Q: What does r2SCAN+rVV10 give for a free-standing rock-salt (Fm-3m) MgO(100) slab with 4 cation layers (nothing adsorbed on either face) (remark: not checked against measurements)?
A: The surface stress along the cell's 2.96 Å edge (positive if tensile) is 3.51 N/m, the surface stress perpendicular to the cell's 2.96 Å edge (positive if tensile) is 3.51 N/m and the magnitude of the shear surface stress along the cell's 2.96 Å edge is 0.00 N/m.